Simulation summary

crystal & symmetry & functional & remark & result \\
\hline
PbSrTi2O6 & No. 99 & PBEsol & doubtful & directional harmonic mean hole mass ⟨1/mh*⟩⁻¹ 1.473 m_e \\
Hf2ZrS6 & No. 148 & SevenNet-0+D3(BJ) (machine-learned potential) & - & cell volume per atom 21.6 Å3/atom \\